Q: What does HSE06 give for FrK3Br4 (#65)?
A: The formation energy is -1.9 eV per atom.

Q: What does r2SCAN give for BaMg2Pb3S6 (#12)?
A: The formation energy is -1.2 eV per atom.

Task: estimate the SCAN result for NaZnCl3 (#148) (remark: doubtful: it includes the strain energy of another functional's geometry).
Answer: formation energy -1.6 eV per atom

Q: What does r2SCAN+SOC give for Hf2Pd3PtAu2 (#21) (remark: doubtful: it includes the strain energy of another functional's geometry)?
A: The formation energy is -0.8 eV per atom.

Task: estimate the SevenNet-0 (machine-learned potential) result for Ta2CrMnCo2 (#12).
Answer: formation energy -0.2 eV per atom

Task: estimate the mBEEF result for TiW5Al2C4 (P3m1) (remark: doubtful: it includes the strain energy of another functional's geometry).
Answer: formation energy 0.0 eV per atom

Task: estimate the HSE06 result for Cs2SF4Cl2 (I4/m).
Answer: formation energy -1.7 eV per atom

Task: estimate the r2SCAN result for RuNiCuAl2 (#107).
Answer: formation energy -0.5 eV per atom